Computed values

GGA-PBEsol run on ordered Zr0.5Ti0.5Se2 (P-4m2, tetragonal) (remark: doubtful) finished: density of states within about 0.2 eV of the Fermi energy = 0.128 states/eV per atom
LDA (VWN) run on Ruddlesden-Popper Ba2PbO4 (I4/mmm), at 5 GPa finished: calculated E_g (direct) = 1.740 eV
r²SCAN run on Ti3Mo2Cu5 (P3m1) finished: density of states within about 0.2 eV of the Fermi energy = 0.927 states/eV per atom
LDA run on ordered CuTe0.5Se0.5 (P3m1, trigonal) finished: crystallographic density D_x = 6.815 g/cc, average nearest-neighbour interatomic distance = 2.431 angstrom, length of lattice vector a = 3.952 angstrom, cell length c = 18.03 angstrom, mean first-shell distance ⟨R⟩ for the Te site = 2.522 angstrom
GGA-PBEsol run on Sc3MoN (Pm-3m, cubic) finished: V/N = 16.4 A^3/atom
r²SCAN run on NbMo (Cmm2, orthorhombic) finished: density of states within about 0.2 eV of the Fermi energy = 0.653 states/eV per atom
LDA run on ordered MoS1.5Se0.5, atomically thin sheet, on the lattice of Sn2S3Se finished: average nearest-neighbour interatomic distance = 2.442 angstrom, out-of-plane distance between the outermost atoms = 3.195 angstrom, Mo-site bond length averaged over the 6 nearest neighbours = 2.505 angstrom
GFN1-xTB (tight binding) run on MoS2, atomically thin sheet, -0.8% biaxial strain in its plane finished: ΔE vs. the undeformed cell = 1.357 meV per atom, average in-plane stress (tensile positive) = -0.891 N/m